Simulation summary

1. Rh₂Fe₂SrBaP₄ (#21): DFT (r2SCAN) density 6.054 g/cm³, mean distance to the nearest neighbour 2.475 Å, lattice constant a 5.469 Å, lattice constant b 12.22 Å, lattice constant c 5.469 Å, mean distance from Ba to its 22 nearest neighbours 3.608 Å